1. V6WFe (Amm2): AM05 density of states within about 0.2 eV of the Fermi level 1.095 states/eV per atom
2. pyrochlore calcium pyrotantalate, uniaxially strained by -0.5% along [110]: DD-RSH-CAM computed band gap 4.55 eV